Computed values

At the r2SCAN+rVV10 level, the (11-20) surface of Cd2HgO3 (R-3m, No. 166) (6.8 Å thick film) shows a VBM depth below vacuum of 5.29 eV.